Relaxed structures from a DFT study of these cases:
- an N vacancy with added H near the interface of Al2SiO5 on GaN(0001)
- an N vacancy near the interface of Al2SiO5 on GaN(0001)

They can include metastable forms and reference structures, such as a clean host or a free molecule. Learned potentials proposed many of the starting structures, and made any amorphous part.

A periodic cell (Al30Ga75H5N74O76Si15, charge +1, net moment 1 μB), relaxed in r2SCAN:
275
Lattice="11.4785 0 0 -0.4415 11.47 0 0.5053 -0.5656 23.5528" pbc="T T T"
N 3.599 0.92 0.022
N 0.476 1.657 0.04
N 7.248 8.609 0.046
N 1.005 10.13 0.025
N 2.704 3.956 0.075
N 8.086 5.553 0.072
N 10.289 7.842 0.051
N 9.393 10.866 0.072
Ga 8.472 0.715 0.505
Ga 5.396 1.496 0.487
Ga 3.653 7.532 0.54
Ga 10.701 2.997 0.647
Ga 7.58 3.738 0.551
Ga 4.517 4.516 0.568
Ga 1.422 5.285 0.622
Ga 9.889 6.002 0.605
Ga 6.709 6.827 0.626
Ga 0.591 8.327 0.646
Ga 5.857 9.833 0.559
Ga 2.826 10.551 0.583
Ga 2.252 2.186 0.678
Ga 8.951 9.076 0.723
Ga -0.318 11.374 0.707
N 8.495 0.683 2.482
N 5.417 1.446 2.471
N 7.62 3.742 2.514
N 4.525 4.501 2.539
N 3.632 7.556 2.533
N 5.863 9.875 2.524
N 2.773 10.613 2.549
N 2.308 2.189 2.606
N 10.71 2.976 2.592
N 1.441 5.292 2.575
N 9.846 6.035 2.567
N 6.739 6.808 2.583
N 0.579 8.327 2.584
N 8.965 9.095 2.64
N -0.326 11.373 2.626
Ga 5.852 3.237 3.143
Ga 6.738 0.18 3.154
Ga 3.663 0.921 3.181
Ga 0.545 1.693 3.243
Ga 8.931 2.466 3.171
Ga 2.768 3.997 3.182
Ga 11.162 4.763 3.216
Ga 8.067 5.529 3.181
Ga 4.963 6.286 3.174
Ga 1.9 7.057 3.233
Ga 10.293 7.811 3.234
Ga 7.174 8.591 3.206
Ga 4.096 9.335 3.17
Ga 1.02 10.109 3.231
Ga 9.374 10.891 3.226
N 6.757 0.17 5.114
N 8.954 2.463 5.133
N 5.865 3.25 5.099
N 2.768 3.992 5.146
N 8.075 5.532 5.142
N 4.968 6.291 5.14
N 4.093 9.345 5.138
N 3.661 0.93 5.15
N 0.56 1.686 5.191
N 11.171 4.755 5.168
N 1.892 7.057 5.187
N 10.291 7.827 5.186
N 7.178 8.592 5.163
N 1.009 10.116 5.185
N 9.397 10.884 5.175
Ga 5.446 1.468 5.712
Ga 11.6 -0.094 5.843
Ga 8.516 0.685 5.782
Ga 2.328 2.215 5.779
Ga 10.72 2.971 5.793
Ga 7.629 3.744 5.752
Ga 4.533 4.508 5.769
Ga 1.459 5.266 5.806
Ga 9.845 6.033 5.782
Ga 6.732 6.799 5.774
Ga 3.665 7.568 5.805
Ga 0.579 8.337 5.833
Ga 8.946 9.097 5.801
Ga 5.847 9.863 5.784
Ga 2.777 10.608 5.799
N 5.47 1.493 7.646
N 8.534 0.683 7.736
N 7.646 3.744 7.708
N 4.527 4.503 7.735
N 9.864 6.032 7.732
N 6.726 6.798 7.734
N 5.833 9.87 7.747
N 11.597 -0.098 7.82
N 2.33 2.205 7.756
N 10.747 2.963 7.754
N 1.471 5.256 7.765
N 3.666 7.574 7.761
N 0.594 8.351 7.792
N 8.945 9.094 7.764
N 2.77 10.622 7.781
Ga 3.713 0.952 8.21
Ga 6.752 0.196 8.3
Ga 5.879 3.269 8.341
Ga 8.082 5.538 8.316
Ga 0.576 1.686 8.431
Ga 8.972 2.473 8.352
Ga 2.785 3.977 8.421
Ga 11.181 4.75 8.371
Ga 4.96 6.278 8.405
Ga 1.913 7.046 8.399
Ga 10.293 7.824 8.366
Ga 7.162 8.587 8.372
Ga 9.374 10.867 8.441
Ga 4.078 9.342 8.46
Ga 1.016 10.13 8.496
H 3.977 1.052 9.81
N 6.704 0.235 10.236
N 8.089 5.542 10.249
N 8.981 2.486 10.302
N 5.88 3.287 10.326
N 11.188 4.737 10.344
N 1.913 7.016 10.338
N 10.291 7.801 10.307
N 7.122 8.584 10.326
N 0.573 1.668 10.424
N 2.779 3.924 10.401
N 4.942 6.238 10.368
N 4.047 9.325 10.431
N 9.298 10.865 10.436
N 0.935 10.1 10.508
Ga 5.439 1.503 10.8
Ga 7.661 3.777 10.892
Ga 9.842 6.033 10.858
Ga 6.72 6.772 10.876
Ga 0.568 8.259 10.949
Ga 5.825 9.905 10.934
Ga 8.43 0.75 10.967
Ga 10.712 2.984 10.982
Ga 1.473 5.255 10.966
Ga 8.902 9.016 11.011
Ga 11.498 -0.092 11.076
Ga 4.523 4.482 11.086
Ga 3.653 7.505 11.129
Ga 2.327 2.177 11.152
Ga 2.731 10.496 11.349
O 4.116 1.634 12.024
H 8.967 8.619 12.495
O 6.008 10.555 12.601
O 7.824 3.88 12.72
O 9.841 5.802 12.742
O 6.823 6.386 12.668
O 8.443 1.212 12.798
O 0.968 8.134 12.765
O 1.216 5.41 12.873
O 3.603 7.011 12.899
O 11.067 0.34 12.957
O 1.906 2.415 12.968
O 10.84 3.169 12.976
O 4.221 4.111 12.964
O 3.334 10.092 13.064
Al 11.147 4.867 13.47
Al 8.225 5.513 13.476
Al 0.4 1.819 13.633
Al 3.588 2.268 13.616
Al 9.465 0.192 13.817
Al 2.175 6.634 13.797
Al 8.216 2.625 13.961
O 8.125 10.145 13.997
Si 6.417 10.15 14.076
Si 0.518 8.766 14.186
Al 6.295 7.018 14.256
Si 2.807 10.704 14.442
Si 4.286 4.718 14.49
O 5.974 8.665 14.49
O 10.454 8.778 14.464
O 1.245 10.169 14.49
O 3.308 0.823 14.555
O 8.091 6.982 14.642
O 8.775 4.327 14.842
Al 8.778 8.614 14.8
O 6.798 2.475 14.922
O 5.551 5.583 14.889
O 2.957 5.504 15.121
O 1.156 7.508 15.09
O 6.44 -0.292 15.209
O 9.306 1.343 15.159
O 3.981 3.209 15.165
O 0.5 1.611 15.306
O 11.157 5.253 15.258
O 3.498 10.287 15.922
Si 9.756 4.756 16.032
O 8.583 9.313 16.337
Al 0.093 6.768 16.43
Si 6.558 2.458 16.483
Al 5.56 -0.358 16.686
Al 1.065 0.814 16.657
O 5.225 1.528 16.84
Al 3.571 2.439 16.823
Al 9.438 1.511 16.93
O 10.101 3.385 16.859
O 9.618 6.114 16.914
O 0.746 10.576 16.94
O 1.763 3.497 16.953
Al 2.769 5.071 16.976
O 6.539 3.906 17.158
O 2.672 0.99 17.353
O 7.705 1.644 17.416
O 1.431 6.176 17.439
O 11.123 8.147 17.399
Al 2.624 10.632 17.481
Al 11.715 3.241 17.721
O 3.859 6.637 17.709
O 6.681 6.808 17.721
O 6.49 10.142 17.744
O 3.975 3.922 17.787
Si 8.106 9.737 17.767
O 11.275 1.407 17.884
Si 0.333 9.416 18.019
O 9.336 -0.216 18.089
Al 8.396 6.751 18.229
O 1.967 9.054 18.273
O 4.185 10.829 18.272
Si 5.299 6.92 18.53
Al 2.376 7.323 18.488
Al 5.561 4.105 18.584
O 8.437 8.485 18.747
Al 10.664 0.181 19.223
O 11.299 4.116 19.153
Al 5.441 10.079 19.235
O 11.117 10.193 19.215
Al 7.524 1.738 19.323
O 9.142 2.55 19.313
O 8.811 5.317 19.253
O 4.957 8.322 19.291
O 5.386 5.601 19.545
O 6.196 2.828 19.607
Si 9.732 4.077 19.639
O 7.112 0.082 19.934
O 2.052 6.943 20.088
O 10.647 0.908 20.887
O 5.364 10.044 21.089
O 1.721 -0.391 21.267
O 7.676 1.981 21.302
O 1.411 2.556 21.28
O 10.088 3.768 21.259
O 2.326 4.718 21.312
O 9.381 7.329 21.274
O 6.368 7.508 21.336
O 2.945 9.055 21.348
O 8.055 9.868 21.325
O 4.618 2.614 21.398
O 11.685 5.98 21.443
O 0.252 8.619 21.434
Si 6.249 2.937 21.499
O 6.713 4.478 21.48
Al 5.694 5.88 21.507
Si 2.461 6.338 21.513
O 4.077 6.68 21.497
Al 4.622 8.446 21.523
Si 6.774 10.819 21.469
Al 9.426 2.119 21.582
Al 0.445 4.219 21.554
Al 0.819 0.978 21.733
Al 7.936 8.155 21.706
Al 3.05 3.191 21.781
Si 10.866 7.301 21.84
Si 1.525 9.58 21.801
H 4.057 0.353 22.554
H 8.551 5.001 22.604
H 9.899 10.22 22.605
N 7.196 -0.337 23.247
N 6.328 2.691 23.402
N 2.323 6.514 23.363
N 9.471 1.925 23.451
N 11.695 4.157 23.5
N 5.49 5.717 23.522
N 4.64 8.735 23.489

A periodic cell (Al30Ga75H5N74O76Si15, charge -1, net moment 1 μB), relaxed in r2SCAN:
275
Lattice="11.4785 0 0 -0.4415 11.47 0 0.5053 -0.5656 23.5528" pbc="T T T"
N 3.579 0.941 0.022
N 7.228 8.626 0.042
N 0.988 10.155 0.033
N 0.458 1.68 0.051
N 2.688 3.983 0.079
N 8.065 5.573 0.072
N 10.274 7.866 0.062
N 9.371 10.889 0.073
Ga 8.45 0.743 0.505
Ga 5.375 1.515 0.498
Ga 7.562 3.753 0.547
Ga 3.631 7.554 0.545
Ga 10.675 3.022 0.642
Ga 4.501 4.537 0.58
Ga 1.407 5.316 0.626
Ga 9.867 6.024 0.611
Ga 6.686 6.846 0.627
Ga 5.838 9.851 0.571
Ga 2.81 10.573 0.593
Ga 2.234 2.21 0.684
Ga 0.577 8.352 0.658
Ga 8.926 9.1 0.726
Ga -0.34 11.395 0.715
N 8.457 0.707 2.481
N 5.385 1.467 2.471
N 7.585 3.762 2.509
N 4.503 4.524 2.542
N 3.607 7.586 2.534
N 5.834 9.903 2.532
N 2.747 10.638 2.549
N 2.279 2.214 2.603
N 10.674 3.002 2.58
N 1.414 5.323 2.569
N 9.814 6.063 2.564
N 6.712 6.834 2.579
N 0.552 8.358 2.587
N 8.935 9.12 2.639
N -0.357 11.393 2.627
Ga 6.699 0.21 3.182
Ga 3.633 0.945 3.195
Ga 0.51 1.719 3.238
Ga 8.896 2.489 3.175
Ga 5.82 3.248 3.166
Ga 2.74 4.026 3.18
Ga 11.131 4.789 3.21
Ga 8.034 5.548 3.184
Ga 4.935 6.313 3.178
Ga 1.874 7.088 3.237
Ga 10.265 7.839 3.238
Ga 7.144 8.617 3.215
Ga 4.066 9.366 3.194
Ga 0.998 10.139 3.248
Ga 9.339 10.918 3.232
N 6.696 0.209 5.14
N 3.612 0.959 5.14
N 8.904 2.485 5.123
N 5.817 3.25 5.118
N 2.732 4.031 5.121
N 11.13 4.782 5.148
N 8.035 5.548 5.136
N 4.935 6.322 5.131
N 0.507 1.712 5.168
N 1.858 7.094 5.175
N 10.261 7.855 5.18
N 7.143 8.621 5.162
N 4.054 9.385 5.154
N 0.986 10.15 5.191
N 9.35 10.913 5.173
Ga 11.564 -0.069 5.84
Ga 8.463 0.712 5.802
Ga 5.357 1.48 5.806
Ga 2.284 2.248 5.767
Ga 10.67 2.998 5.782
Ga 7.58 3.758 5.769
Ga 4.497 4.535 5.766
Ga 1.419 5.301 5.787
Ga 9.807 6.06 5.778
Ga 6.698 6.825 5.775
Ga 3.63 7.6 5.81
Ga 0.55 8.373 5.845
Ga 8.913 9.122 5.806
Ga 5.813 9.892 5.809
Ga 2.747 10.666 5.863
N 8.47 0.705 7.746
N 5.326 1.488 7.747
N 2.234 2.286 7.679
N 10.665 3.001 7.723
N 7.584 3.754 7.714
N 4.492 4.537 7.707
N 1.413 5.318 7.725
N 9.821 6.061 7.715
N 6.698 6.822 7.721
N 11.559 -0.085 7.799
N 3.633 7.597 7.752
N 0.564 8.391 7.794
N 8.918 9.112 7.755
N 5.809 9.89 7.759
N 2.747 10.683 7.831
Ga 8.043 5.551 8.309
Ga 6.673 0.23 8.36
Ga 0.505 1.723 8.373
Ga 8.916 2.492 8.376
Ga 5.803 3.264 8.374
Ga 2.729 4.04 8.361
Ga 11.142 4.777 8.351
Ga 4.934 6.299 8.395
Ga 1.879 7.081 8.403
Ga 10.268 7.845 8.369
Ga 7.141 8.605 8.378
Ga 9.337 10.889 8.432
Ga 3.527 1.051 8.548
Ga 4.047 9.368 8.466
Ga 1.007 10.169 8.522
N 8.085 5.561 10.232
N 6.695 0.24 10.278
N 0.51 1.683 10.328
N 8.954 2.496 10.332
N 5.848 3.291 10.31
N 2.741 4.007 10.317
N 11.167 4.753 10.3
N 4.953 6.238 10.343
N 1.893 7.037 10.336
N 10.297 7.808 10.304
N 7.144 8.579 10.32
N 4.089 9.245 10.414
N 9.31 10.861 10.408
N 0.998 10.131 10.544
Ga 2.45 2.069 10.656
Ga 7.613 3.807 10.853
Ga 9.838 6.034 10.855
Ga 6.718 6.777 10.881
Ga 5.842 9.898 10.922
Ga 11.513 -0.069 11.031
Ga 8.438 0.724 10.965
Ga 5.37 1.485 10.987
Ga 10.727 2.991 10.956
Ga 4.489 4.482 11.02
Ga 1.443 5.263 10.957
Ga 0.568 8.291 10.958
Ga 8.914 9.024 11.011
Ga 3.656 7.462 11.117
Ga 2.841 10.367 11.403
H 3.994 0.344 11.496
H 9.038 8.669 12.495
O 2.311 2.018 12.577
O 6.004 10.414 12.627
O 7.646 3.85 12.705
O 9.818 5.687 12.711
O 6.844 6.397 12.668
O 8.425 1.097 12.845
O 0.935 8.133 12.783
O 11.139 0.348 12.895
O 5.587 1.872 12.856
O 11.137 3.138 12.867
O 4.15 4.112 12.883
O 1.189 5.426 12.863
O 3.59 6.927 12.874
O 3.326 9.765 13.122
Al 0.716 1.761 13.408
Al 7.212 2.291 13.433
Al 3.912 2.149 13.514
Al 11.149 4.806 13.486
Al 8.213 5.447 13.502
Al 2.148 6.638 13.777
Al 9.569 0.175 13.881
O 8.15 10.103 14.025
Si 6.454 10.086 14.102
Si 0.536 8.79 14.209
Al 6.316 7.006 14.264
O 3.573 0.684 14.396
Si 4.245 4.705 14.409
Si 2.895 10.588 14.415
O 10.48 8.802 14.532
O 1.277 10.199 14.499
O 8.098 7.013 14.629
O 5.959 8.634 14.589
O 5.531 5.545 14.824
O 8.769 4.483 14.877
Al 8.801 8.614 14.853
O 0.92 1.743 15.09
O 7.242 2.356 15.117
O 4.036 3.167 15.083
O 2.937 5.469 15.1
O 1.183 7.528 15.104
O 6.484 -0.314 15.208
O 11.205 5.242 15.272
O 9.853 0.71 15.482
O 3.54 10.231 15.935
Si 9.774 4.757 16.03
Al 0.096 6.763 16.432
O 8.579 9.208 16.431
Al 1.045 0.822 16.488
Si 6.697 2.429 16.574
Al 5.587 -0.369 16.671
Al 3.62 2.441 16.741
O 5.308 1.538 16.819
O 10.112 3.364 16.855
O 0.745 10.601 16.926
Al 9.495 1.358 16.997
O 1.778 3.523 16.996
Al 2.774 5.069 16.95
O 9.698 6.115 16.96
O 2.69 0.994 17.21
O 6.632 3.89 17.208
O 1.457 6.191 17.43
O 11.157 8.153 17.418
Al 2.635 10.666 17.436
O 7.782 1.594 17.542
Al 0.239 3.242 17.715
O 4.031 3.926 17.71
O 3.882 6.644 17.69
O 6.699 6.796 17.731
Si 8.125 9.702 17.843
O 6.513 10.139 17.787
O 11.318 1.395 17.863
Si 0.375 9.431 18
O 9.365 -0.284 18.226
Al 8.426 6.747 18.219
O 2.01 9.076 18.233
O 4.191 10.864 18.265
Si 5.309 6.923 18.523
Al 2.399 7.341 18.452
Al 5.579 4.108 18.573
O 8.431 8.45 18.84
Al 10.747 0.16 19.243
O 11.31 4.113 19.166
Al 5.425 10.089 19.238
O 11.214 10.188 19.24
O 8.814 5.321 19.27
O 4.955 8.326 19.285
Al 7.535 1.74 19.389
O 9.159 2.555 19.448
O 5.374 5.602 19.543
O 6.195 2.836 19.626
Si 9.751 4.101 19.661
O 7.086 0.096 19.978
O 2.056 6.973 20.056
O 10.676 0.916 20.896
O 5.344 10.04 21.096
O 1.741 -0.357 21.291
O 7.657 1.996 21.34
O 1.411 2.579 21.297
O 10.109 3.828 21.291
O 2.318 4.741 21.305
O 9.38 7.316 21.299
O 6.349 7.51 21.342
O 8.036 9.87 21.345
O 4.601 2.629 21.403
O 2.924 9.059 21.356
Al 9.428 2.155 21.536
Si 6.232 2.951 21.51
O 6.691 4.494 21.492
Al 5.663 5.889 21.504
O 0.263 6.034 21.464
Si 2.417 6.369 21.497
O 4.047 6.693 21.497
Al 4.602 8.45 21.53
O 0.229 8.658 21.451
Si 6.751 10.817 21.488
Al 0.45 4.247 21.565
Al 7.923 8.153 21.694
Al 0.824 1.003 21.752
Al 3.042 3.22 21.789
Si 1.515 9.606 21.812
Si 10.865 7.329 21.859
H 4.037 0.374 22.555
H 8.532 5.021 22.605
H 9.875 10.246 22.607
N 7.171 -0.323 23.256
N 9.456 1.948 23.427
N 6.304 2.71 23.41
N 2.306 6.543 23.364
N 11.683 4.187 23.505
N 5.466 5.736 23.523
N 4.622 8.754 23.492

A periodic cell (Al30Ga75H5N74O76Si15, charge +4), relaxed in r2SCAN:
275
Lattice="11.4785 0 0 -0.4415 11.47 0 0.5053 -0.5656 23.5528" pbc="T T T"
N 3.571 0.937 0.046
N 0.454 1.68 0.105
N 2.67 3.979 0.091
N 8.042 5.552 0.076
N 10.257 7.845 0.068
N 7.211 8.606 0.066
N 0.967 10.143 0.055
N 9.36 10.873 0.098
Ga 8.445 0.711 0.549
Ga 5.367 1.504 0.498
Ga 3.587 7.546 0.524
Ga 7.546 3.749 0.584
Ga 4.479 4.528 0.579
Ga 1.383 5.32 0.61
Ga 9.845 6.01 0.608
Ga 6.663 6.828 0.63
Ga 5.816 9.824 0.573
Ga 2.789 10.565 0.597
Ga 2.232 2.209 0.705
Ga 10.684 3.024 0.687
Ga 0.56 8.333 0.656
Ga 8.916 9.079 0.733
Ga -0.352 11.384 0.733
N 8.452 0.685 2.52
N 5.38 1.45 2.497
N 7.575 3.744 2.543
N 3.591 7.564 2.537
N 5.823 9.881 2.541
N 2.277 2.197 2.643
N 10.67 2.987 2.626
N 4.492 4.503 2.558
N 1.399 5.301 2.578
N 9.8 6.037 2.575
N 6.698 6.811 2.592
N 0.535 8.333 2.6
N 2.735 10.623 2.579
N 8.923 9.1 2.655
N -0.37 11.381 2.656
Ga 6.696 0.18 3.174
Ga 3.628 0.927 3.197
Ga 0.504 1.701 3.248
Ga 8.89 2.47 3.186
Ga 5.812 3.236 3.163
Ga 2.727 4.014 3.177
Ga 11.121 4.776 3.218
Ga 8.023 5.532 3.186
Ga 4.923 6.297 3.167
Ga 1.861 7.065 3.226
Ga 10.248 7.813 3.229
Ga 7.133 8.593 3.204
Ga 4.06 9.335 3.167
Ga 0.976 10.112 3.228
Ga 9.331 10.892 3.238
N 5.821 3.234 5.14
N 4.931 6.295 5.146
N 6.709 0.168 5.155
N 3.616 0.929 5.221
N 0.51 1.691 5.213
N 8.904 2.459 5.156
N 2.727 4.003 5.159
N 11.124 4.755 5.173
N 8.025 5.525 5.155
N 1.852 7.064 5.191
N 10.238 7.822 5.192
N 7.131 8.595 5.17
N 4.061 9.343 5.155
N 0.959 10.113 5.197
N 9.346 10.887 5.195
Ga 5.417 1.458 5.739
Ga 2.265 2.238 5.749
Ga 11.549 -0.096 5.825
Ga 8.47 0.686 5.803
Ga 10.662 2.979 5.79
Ga 7.59 3.742 5.765
Ga 4.498 4.518 5.752
Ga 1.405 5.278 5.782
Ga 9.795 6.027 5.77
Ga 6.696 6.805 5.767
Ga 3.625 7.565 5.794
Ga 0.523 8.328 5.812
Ga 8.895 9.095 5.792
Ga 5.812 9.855 5.801
Ga 2.727 10.574 5.768
N 7.595 3.724 7.739
N 4.5 4.515 7.727
N 1.413 5.268 7.748
N 9.811 6.008 7.723
N 6.7 6.806 7.74
N 11.548 -0.105 7.817
N 8.476 0.679 7.775
N 5.396 1.452 7.759
N 2.273 2.22 7.808
N 10.682 2.962 7.766
N 3.628 7.577 7.769
N 0.531 8.34 7.786
N 8.891 9.094 7.76
N 5.798 9.857 7.791
N 2.717 10.591 7.819
Ga 3.616 0.924 7.994
Ga 5.824 3.261 8.334
Ga 8.035 5.53 8.312
Ga 10.217 7.8 8.321
Ga 6.72 0.16 8.372
Ga 0.488 1.678 8.392
Ga 8.922 2.462 8.385
Ga 2.751 4.034 8.351
Ga 11.133 4.747 8.361
Ga 4.947 6.295 8.371
Ga 1.865 7.051 8.361
Ga 7.138 8.578 8.406
Ga 0.941 10.108 8.446
Ga 9.327 10.853 8.426
Ga 4.058 9.329 8.457
N 10.204 7.764 10.247
N 6.716 0.178 10.328
N 5.818 3.26 10.303
N 2.769 4.041 10.344
N 11.168 4.721 10.345
N 8.049 5.535 10.252
N 4.954 6.271 10.347
N 1.875 7.05 10.309
N 0.504 1.658 10.402
N 8.942 2.464 10.38
N 7.122 8.579 10.386
N 9.299 10.841 10.421
N 4.048 9.307 10.484
N 0.897 10.097 10.501
O 3.651 0.989 10.779
Ga 5.561 1.503 10.94
Ga 2.178 2.356 10.876
Ga 7.615 3.796 10.868
Ga 9.804 6.004 10.868
Ga 6.724 6.774 10.937
Ga 0.452 8.222 10.871
Ga 8.469 0.688 11.013
Ga 10.679 2.985 11.021
Ga 4.537 4.534 10.974
Ga 1.42 5.314 10.96
Ga 8.912 9.002 11.041
Ga 5.844 9.87 11.044
Ga 11.449 -0.105 11.088
Ga 3.626 7.461 11.076
Ga 2.618 10.235 11.247
H 3.517 0.707 11.743
H 9.191 8.764 12.542
O 0.439 7.814 12.646
O 7.56 3.81 12.716
O 9.788 5.591 12.709
O 6.819 6.393 12.729
O 5.477 1.773 12.81
O 2.311 2.207 12.756
O 5.878 10.323 12.784
O 11.069 0.375 12.939
O 8.351 1.034 12.91
O 4.28 4.21 12.912
O 1.306 5.304 12.88
O 3.534 7.173 12.873
O 2.701 11.109 12.888
O 11.176 3.087 12.985
Al 7.16 2.252 13.446
Al 3.954 2.46 13.388
Al 0.701 1.687 13.486
Al 11.184 4.81 13.484
Al 8.19 5.405 13.557
Al 2.305 6.458 13.821
Al 9.518 0.198 14.019
Si 0.369 8.378 14.121
O 0.787 9.905 14.09
O 8.192 10.045 14.14
Si 6.454 10.053 14.246
Al 6.353 7.019 14.353
Si 2.012 10.899 14.375
Si 4.425 4.646 14.505
O 8.089 6.986 14.694
O 1.634 0.869 14.812
O 5.97 8.618 14.777
O 8.741 4.463 14.933
O 5.672 5.495 14.931
O 4.068 3.073 15.05
O 1.384 7.421 14.996
O 10.544 8.029 14.987
Al 8.841 8.523 15.034
O 7.044 2.487 15.092
O 3.111 5.422 15.109
O 11.215 5.22 15.228
O 6.564 -0.28 15.316
O 9.926 0.934 15.53
O 3.063 10.504 15.49
Si 9.802 4.77 16.035
Al 11.524 6.802 16.335
O 8.895 9.359 16.508
Si 6.637 2.57 16.59
Al 1.206 0.93 16.666
O 1.629 2.833 16.682
O 0.445 10.662 16.692
Al 3.559 2.408 16.833
O 10.176 3.386 16.837
O 5.278 1.693 16.877
Al 3.058 5.399 16.945
Al 6.339 -0.021 16.994
O 9.761 6.142 16.963
Al 9.552 1.41 17.18
Al 3.039 10.668 17.244
O 6.65 3.984 17.288
O 1.46 5.991 17.285
O 2.842 0.849 17.381
O 7.621 1.42 17.44
O 3.854 6.833 17.637
O 0.225 8.049 17.629
Al 0.273 3.222 17.712
O 3.913 3.986 17.653
O 6.721 6.866 17.797
Si 0.537 9.617 17.897
O 6.813 10.099 17.929
O 11.367 1.414 17.958
Si 8.404 9.689 17.967
O 4.568 10.846 18.035
O 2.203 9.32 18.074
O 9.47 -0.229 18.338
Al 8.453 6.691 18.277
Al 2.043 7.449 18.323
Si 5.29 6.987 18.536
Al 5.524 4.12 18.626
O 8.687 8.37 18.849
O 9.166 2.508 19.094
O 11.364 4.102 19.144
O 8.828 5.234 19.232
O 11.378 10.251 19.203
Al 10.873 0.196 19.324
O 4.987 8.367 19.321
Al 5.563 10.043 19.263
Al 7.551 1.764 19.452
O 5.264 5.629 19.495
O 6.164 2.811 19.603
Si 9.775 4.01 19.571
O 2.029 6.996 19.947
O 7.111 0.134 20.043
O 10.676 0.936 20.961
O 5.331 10.057 21.102
O 10.108 3.722 21.195
O 1.715 -0.352 21.336
O 7.748 2.138 21.283
O 1.417 2.578 21.311
O 2.306 4.748 21.261
O 9.348 7.242 21.326
O 8.009 9.814 21.328
O 4.603 2.661 21.407
O 6.638 4.533 21.45
O 0.289 6.046 21.448
Si 2.347 6.39 21.417
O 6.316 7.503 21.356
O 2.874 9.044 21.355
Si 6.229 2.985 21.526
Al 0.45 4.233 21.535
Al 5.596 5.909 21.543
O 3.989 6.712 21.473
Al 4.559 8.464 21.516
O 0.178 8.666 21.464
Si 6.751 10.787 21.524
Al 9.467 2.122 21.7
Al 7.903 8.103 21.727
Al 0.84 1.019 21.812
Al 3.038 3.241 21.793
Si 1.475 9.602 21.828
Si 10.841 7.317 21.862
H 4.018 0.37 22.578
H 8.499 5.003 22.607
H 9.87 10.233 22.631
N 7.179 -0.328 23.273
N 6.308 2.703 23.404
N 2.278 6.534 23.353
N 9.447 1.932 23.53
N 11.653 4.173 23.488
N 5.435 5.729 23.534
N 4.597 8.752 23.496
